Calculated properties

crystal	space group	experiment	method	remark	result
Bi24NbSb7S48	P1	-	r²SCAN+rVV10	the magnetic order is undecided	largest atomic moment 1.11 μB; magnetisation 0.01 T; lead of parallel spins over the best other order 0.0 meV per magnetic atom
2H-tantalum disulfide	P6_3/mmc	-	r²SCAN+rVV10	the magnetic order is undecided	largest atomic moment 0.30 μB; size of the spin polarisation at Fermi level 52 %
ScVSi	P4/nmm	-	r²SCAN+rVV10	the magnetic order is undecided	largest atomic moment 0.22 μB; magnetisation 0.14 T; size of the spin polarisation at Fermi level 27 %; lead of parallel spins over the best other order 3 meV per magnetic atom
Ti6Pb2O	P-3m1	-	r²SCAN	the magnetic order is undecided	largest atomic moment 0.38 μB; magnetisation 0.00 T; size of the spin polarisation at Fermi level 0.00 %; lead of parallel spins over the best other order -3 meV per magnetic atom
Ba2CuHgO4 (Hg1201)	P4/mmm	-	r²SCAN	-	largest atomic moment 0.48 μB; magnetisation 0.00 T; lead of parallel spins over the best other order -52 meV per magnetic atom
Mg3Hg12WSe16	I-43m	-	r²SCAN+rVV10	the magnetic order is undecided	largest atomic moment 0.73 μB; magnetisation 0.02 T; size of the spin polarisation at Fermi level 52 %; lead of parallel spins over the best other order 2 meV per magnetic atom
HgMn15O4F24	Cm	-	r²SCAN+U	-	largest atomic moment 4.24 μB; magnetisation 0.00 T; lead of parallel spins over the best other order -22.4 meV per magnetic atom
CoNb4Te4	Pbam	-	r²SCAN+rVV10	-	largest atomic moment 1.32 μB; magnetisation 0.00 T; size of the spin polarisation at Fermi level 0.00 %; lead of parallel spins over the best other order -11 meV per magnetic atom
CdNi2TeO6	R3	-	r²SCAN+U	-	largest atomic moment 1.69 μB; magnetisation 0.00 T; lead of parallel spins over the best other order -29 meV per magnetic atom
Sr8CrHf7N16	C2/m	-	r²SCANh	-	largest atomic moment 2.30 μB; magnetisation 0.05 T
ZnMnFe4O8	F-43m	Mn0.5Zn0.5Fe2O4 (alloy, Fd-3m): saturation magnetisation 0.25 T (ceramic)	HSE06	-	largest atomic moment 4.04 μB; magnetisation 1.15 T; lead of parallel spins over the best other order -107 meV per magnetic atom
Sr16V12O39	P1	-	r²SCAN	the magnetic order is undecided	largest atomic moment 1.09 μB; magnetisation 0.01 T; lead of parallel spins over the best other order -10 meV per magnetic atom
Mn4C	Pm-3m	-	r²SCAN	-	largest atomic moment 4.33 μB; magnetisation 1.00 T; size of the spin polarisation at Fermi level 22 %; lead of parallel spins over the best other order -228 meV per magnetic atom
FeNbSe3	P-31c	-	r²SCAN+rVV10	-	largest atomic moment 3.31 μB; magnetisation 0.07 T; size of the spin polarisation at Fermi level 13 %; lead of parallel spins over the best other order -82 meV per magnetic atom
NiTaO4	I41md	-	r²SCAN+U	-	largest atomic moment 1.17 μB; magnetisation 0.18 T; lead of parallel spins over the best other order 38 meV per magnetic atom
ilmenite iron(II) titanate	R-3	ordered moment 4 μB (ilmenite, for Fe)	HSE06	-	largest atomic moment 3.45 μB; magnetisation 0.00 T; lead of parallel spins over the best other order -8 meV per magnetic atom
Ca2NiCoN2	P42/mnm	-	r²SCAN	-	largest atomic moment 1.20 μB; magnetisation 0.13 T; size of the spin polarisation at Fermi level 99 %; lead of parallel spins over the best other order 18 meV per magnetic atom
SmCrTeO6	P-31c	-	r²SCAN+U+rVV10	4f moments left out	largest atomic moment 2.42 μB; magnetisation 0.00 T; lead of parallel spins over the best other order -5 meV per magnetic atom
gamma′-tetranickel nitride	-	-	r²SCAN	the magnetic order is undecided	largest atomic moment 1.00 μB; magnetisation 0.19 T; size of the spin polarisation at Fermi level 42 %; lead of parallel spins over the best other order -21 meV per magnetic atom
Zn7Ni8SnO16	R-3m	-	HSE06	-	largest atomic moment 1.71 μB; magnetisation 0.00 T; lead of parallel spins over the best other order -8 meV per magnetic atom
Lu3Co2Cd	P4/mmm	-	r²SCAN	-	largest atomic moment 1.34 μB; magnetisation 0.00 T; size of the spin polarisation at Fermi level 0.00 %; lead of parallel spins over the best other order -11 meV per magnetic atom
V4MoMn	P4/mmm	-	r²SCAN	-	largest atomic moment 2.11 μB; magnetisation 0.00 T; size of the spin polarisation at Fermi level 0.00 %
Co3Pd	P6_3/mmc	-	r²SCAN	-	largest atomic moment 2.05 μB; magnetisation 1.46 T; size of the spin polarisation at Fermi level 40 %; lead of parallel spins over the best other order 93 meV per magnetic atom
UNiRu2	P4/mmm	-	r²SCAN	the magnetic order is undecided	largest atomic moment 0.34 μB; magnetisation 0.10 T; size of the spin polarisation at Fermi level 22 %